First-principles data

Crystal; Case; Method; Force pulling the departing fragment back (at 38.03 fs) [eV/Å]; Force pulling the departing fragment back (at 45.33 fs) [eV/Å]; Force pulling the departing fragment back (at 69.95 fs) [eV/Å]; Force pulling the departing fragment back (at 84.3 fs) [eV/Å]; Force pulling the departing fragment back (at 97.09 fs) [eV/Å]
β-Si3N4(0001) with 6.0 NH2 and 6.0 NH per nm², after adding 0.7 HCl per nm²; recoil ejection of Si(NH3) from the surface, single trajectory, 33.18 eV kick to the whole Si(NH3) group along the outward normal (3 Si-N surface bonds, Si 2.70 Å below the topmost atom), 1.50 nm² cell at 0 K, fragment taken as the kicked atoms with the ligands they carried, less any lost on the way; r2SCAN molecular dynamics; 3.12; 0.38; 0.49; 0.30; 0.21